formula	space group	case	theory	surface energy [J/m²]
orthorhombic Sc2InN3	Pmmn, No. 59	(100) slab, film 9.6 angstroms in thickness	PBEsol	2.37